Simulation summary

We ran DFT (r2SCAN) on the (010) face of Hf3CoPd2Ge3 (#38) (11.8 Å thick film) and found that its density of states within about 0.2 eV of the Fermi level is 0.459 states/eV per atom.